Computed values

[HSE06] beta-Si3N4, Ta at an interstitial site (Ta_i), charge +3, spin 1, about S6 symmetry, nucleus: Ta with 6 N at 2.34 Å, part of the defect and with the most spin: net spin within the atom's Voronoi cell = 1.554 electrons, spin-up minus spin-down s occupation in the atom's PAW sphere = 0.171 electrons, d-projected spin magnetization within the atom's PAW sphere = 1.401 electrons, f-orbital spin population in the atom's PAW sphere = 0.001 electrons
[PBEsol on HSE06 geometries] Si, Zn–Cu complex (Zn_Si–Cu_i), charge +1, spin 1, about C3v symmetry, nucleus: Si with 3 Si at 2.35 Å, 1 Zn at 2.55 Å and 1 Cu at 2.58 Å, with the most spin, mean of 3 alike (remark: the ground state is unsure; probably depends on the cell's size): net spin within the atom's Voronoi cell = 0.131 electrons
[HSE06] o-HfO2 [Pca21], Hf vacancy (V_Hf), charge -1, spin 1/2, about C1 symmetry, nucleus: Hf with 7 O at 2.08 to 2.29 Å, 2.97 Å from the atom with the most spin (remark: the state is in doubt; the electron may be partly the host's own): net spin within the atom's Voronoi cell = 0.008 electrons, spin-up minus spin-down s occupation in the atom's PAW sphere = 0.001 electrons, PAW-sphere p spin population of the atom = 0.002 electrons, d-projected spin magnetization within the atom's PAW sphere = 0.004 electrons
[r2SCAN on HSE06 geometries] 4H-SiC [P63mc], Cr on Si's site, 4H polytype, charge -1, spin 3/2, on the quasi-cubic site of Si, about Cs symmetry, nucleus: C with 3 Si at 1.83 to 1.86 Å and 1 Cr at 2.00 Å, 2.0 Å from the atom with the most spin, mean of 2 alike: net spin within the atom's Voronoi cell = -0.018 electrons